r²SCAN gives the point defect Ca(Ag) in AgBC4N4 (P-43m) (site fraction 1/4) a total spin moment ms of the cell of 1 μ_B and a largest local magnetic moment (spin contribution) of 0.055 μ_B.

r²SCAN gives the point defect Ba(Rb) in Rb2PdH4 (I4/mmm) (site fraction 1/8) (remark: doubtful) a total spin moment ms of the cell of 0.114 μ_B and a largest local magnetic moment (spin contribution) of 0.006 μ_B.

optB86b-vdW gives Pt substituting for Sn in SnSb2Te4 (R-3m) (1 in 4) (remark: doubtful) a total spin moment ms of the cell of 0.092 μ_B and a largest local magnetic moment (spin contribution) of 0.013 μ_B.

r2SCAN+rVV10 predicts that the point defect Ir(Mg) in wurtzite-derived Mg2PN3 (site fraction 1/12) has a total spin moment ms of the cell of 1 μ_B and a largest local magnetic moment (spin contribution) of 0.506 μ_B.

DFT-LDA gives the point defect Ga(Se)× (site 1 of 3) in InGa3Se3S (R3m) (cell size N_atoms = 32) (remark: doubtful: the moment doesn't fit the electron count, so bands are partly filled on this k-mesh) a total spin moment ms of the cell of 0.557 μ_B and a largest local magnetic moment (spin contribution) of 0.110 μ_B.

SOGGA predicts that the point defect As(Ge) in La2Co2GeSi (P4mm) (site fraction 1/4) has a total spin moment ms of the cell of 3.226 μ_B and a largest local magnetic moment (spin contribution) of 0.511 μ_B.

GGA-PBEsol predicts that the point defect Ba(La) in CsRbLa2O4 (P-6m2) (site fraction 1/8) has a total spin moment ms of the cell of 1 μ_B and a largest local magnetic moment (spin contribution) of 0.134 μ_B.

TM predicts that the point defect Ba(La) in Mg2LaNbN4 (Pmn2_1) (site fraction 1/4) has a total spin moment ms of the cell of 1 μ_B and a largest local magnetic moment (spin contribution) of 0.175 μ_B.